Calculated properties

1. β-Si₃N₄, carbon at an interstitial site, net spin 2 μB at charge 0 and 1 μB at charge -1: r2SCAN + one-dimensional multiphonon theory with HSE06 coupling (remark: the carrier changes its orbital on the way; from an extrapolated curve; other routes probably dominate; near or past the s-wave limit, so it only shows fast capture; such values missed their lab check badly, and real capture can be far faster) direct MPE hole capture cross section at 300 K (initial charge -1) 5.6e-14 cm²
2. InGaZnO₄ (P2/m, no. 10), fluorine at an interstitial site, with its cations ordered, net spin 3 μB at charge +2 and 2 μB at charge +1, in a metastable form at charge +1: DD-r2SCAN + one-dimensional multiphonon theory with HSE06 coupling (remark: the same atoms are lower as another defect; from an extrapolated curve; other routes probably dominate; such values missed their lab check badly, and real capture can be far faster) electron capture cross section by direct multiphonon emission at 300 K for the defect in charge state +2 1.3e-22 cm²
3. 4H-SiC, complex formed by silicon-site magnesium and a carbon vacancy, on the hexagonal site of C and the quasi-cubic site of Si, net spin 0 μB at charge 0 and 1 μB at charge -1: r2SCAN + one-dimensional multiphonon theory with HSE06 coupling (remark: from an extrapolated curve; such values missed their lab check badly, and real capture can be far faster) electron capture cross section by direct multiphonon emission at 300 K for the defect in charge state 0 3.9e-15 cm²
4. baddeleyite-type HfO₂, hafnium-site silicon, net spin 1 μB at charge +1 and 0 μB at charge 0: HISS + one-dimensional multiphonon theory with HSE06 coupling (remark: the host also self-traps holes; near or past the s-wave limit, so it only shows fast capture; such values missed their lab check badly, and real capture can be far faster) direct MPE hole capture cross section at 300 K (initial charge 0) 1.2e-14 cm²